Simulation summary

When N7 P3 Pu2 (P2_12_12, no. 18) is calculated with r2SCAN shifted to the HSE06 gap, the refractive index in the long-wavelength limit is 2.29, the optical permittivity ε_opt is 5.24, the n(589 nm) is 2.40, the long-wavelength refractive-index anisotropy is 0.091, the Δn at 589 nm is 0.139 and the Abbe coefficient is 10. We ran HSE06 on Ni1 O5 Ti2 (Cmcm, no. 63) and found that its theoretical E_g^dir is 3.33 eV. When Cu6 P3 Sr2 (P-62m, no. 189) is calculated with r2SCAN, the Cu–P nearest-neighbor distance is 2.29 Å and the Sr–Cu nearest-neighbor distance is 3.12 Å. We ran r2SCAN+U on La2 Ni1 O6 Zn1 (C2/m, no. 12) and found that its ΔE(VB1–VB2) is 0.00 eV. When Ga3 Sc2 (Fdd2, no. 43) is calculated with r2SCAN, the CIELAB lightness is 78, the CIE a* is 1, the colour coordinate b* is 7 and the chroma (C*_ab) is 7. We ran r2SCAN on Fe1 P1 Ti1 (P-62m, no. 189) (remark: metallic, and in good metals electrons carry most of the heat) and found that its Pugh's ratio B/G is 1.55, its longitudinal acoustic velocity is 7.60 km/s, its transverse sound velocity is 4.48 km/s, its average sound velocity is 4.96 km/s, its Debye temperature θ_D is 636 K and its minimum lattice thermal conductivity is 1.7 W m-1 K-1. When ScZr4Ru5 (P4/mmm) is calculated with r2SCAN, the ε_2^inter(3 eV) is 20 and the ε_2^inter(5 eV) is 13. We ran r2SCAN+rVV10 on F2 O1 Sn2 (C2/m, no. 12) and found that its Sn–O nearest-neighbor distance is 2.03 Å and its Sn–F nearest-neighbor distance is 2.21 Å. We ran r2SCAN on K1 O8 Rb1 Re2 (C2/m, no. 12) and found that its ΔE(VB1–VB2) is 0.00 eV. We ran r2SCAN on Zr4CoSi (P4/mcc) and found that its bulk resistivity times mean free path along the axis where the product is largest is 23.7 ×10⁻¹⁶ Ω m² and its transport spin polarization is -5 %. We ran r2SCAN on ZrPd14In (P4/mmm) and found that its real part of the relative permittivity at 633 nm is -6.9 and its imaginary permittivity ε″ at 633 nm is 21. When Pd8 Si1 (I4/mmm, no. 139) is calculated with r2SCAN, the distance between nearest palladium atoms is 2.66 Å and the Pd–Si nearest-neighbor distance is 2.68 Å.